O diffusion along the Σ3 (111)[1-10] symmetric tilt grain boundary in bcc W by RPBE (remark: the same calculation in r2SCAN missed its lab check) => interstitial O Em ∥ [1-10] 1.31 eV, interstitial O Em ∥ [11-2] 1.31 eV
O diffusion along the coincidence interface of Ru(0001) with Ta-terminated WC-type TaN(0001), 16:13 coincidence cell, rotation angle 13.9°, TaN strained by 2.2% and 2.2% by RPBE (remark: the same calculation in r2SCAN missed its lab check; an idealized interface) => interstitial O Em ∥ [2-1-10] 1.95 eV, interstitial O Em ∥ [01-10] 1.95 eV